Calculated properties

CHC(O)CHC(C)O* + O* → CC(O)CHC(C)O* + OH* step on the (211) surface of Rh by optB88-vdW//rev-vdW-DF2 (remark: the same calculation in rev-vdW-DF2 missed its lab check) => activation barrier from the separately adsorbed reactants 1.30 eV
the reaction Ru(CH2CHCHCH2)(CO)3* + O* → Ru(CH2CHCHCH2)(CO)2* + CO2* on Ru(0001) by rev-vdW-DF2 (remark: this method missed its lab check; the saddle is only one stage's, and another may be higher; DFT didn't follow the whole path) => activation barrier from the separately adsorbed reactants 2.25 eV